| compound | symmetry | case | method | work function Φ [eV] |
|---|---|---|---|---|
| Y3Cu4Si4 | Immm | (121) surface, ending in Cu over Si | r2SCAN | 3.9 |
| (131)-oriented Y3Ir2PdIn2Sn surface | Amm2 | top layer Pd0.5In (out of PdIn), then Y | r2SCAN | 3.9 |